Simulation summary

Within DFT-PBEsol, Ga6Sb3Se2S (C2/m, #12) is found to have an E_f of -0.16 eV atom⁻¹.
Within HSEsol, CdPbS2 (P4/mmm, #123) is found to have a V/N of 22.7 Å³/atom.